Simulation summary

## Ba₂PtPdSn₄ in Amm2, #38
r²SCAN+rVV10 results
remark: doubtful: it includes the strain energy of another functional's geometry
formation energy from the elements: -0.82 eV atom⁻¹

## MgLu₂HfO₆ in R3, #146
MS0 results
remark: doubtful: it includes the strain energy of another functional's geometry
formation energy from the elements: -3.54 eV atom⁻¹

## HfTe in P6̄m2, #187
RPA@r²SCAN results
formation energy from the elements: -0.76 eV atom⁻¹

## MgCdCl₂ in P6₃/mmc, #194
PET-OMat-S (machine-learned potential) results
remark: doubtful: it includes the strain energy of another functional's geometry
formation energy from the elements: -1.40 eV atom⁻¹

## CrMnNi₆ in P4/mmm, #123
LDA results
remark: doubtful: it includes the strain energy of another functional's geometry
formation energy from the elements: -0.02 eV atom⁻¹

## ScSCl in Pmmn, #59
LDA results
formation energy from the elements: -2.23 eV atom⁻¹

## SiC2N4 in Pn-3m
PBEsol results
remark: doubtful: two programs disagree under PBEsol
formation energy from the elements: -0.19 eV atom⁻¹

## Mo₂Ti₂S₃Te₅ in P3m1, #156
rVV10 results
formation energy from the elements: -0.59 eV atom⁻¹

## MnCu₃ in Pm3̄m, #221
WC results
remark: not the ground state
formation energy from the elements: 0.17 eV atom⁻¹

## Ti4VAl3 in I4/mmm
optB88-vdW results
remark: doubtful: it includes the strain energy of another functional's geometry
formation energy from the elements: -0.32 eV atom⁻¹

## Al4GeSb2Se in I-42m
HSE06 results
formation energy from the elements: -0.33 eV atom⁻¹

## Co₈NiAg in P3m1, #156
r2SCAN results
remark: doubtful: it includes the strain energy of another functional's geometry
formation energy from the elements: 0.11 eV atom⁻¹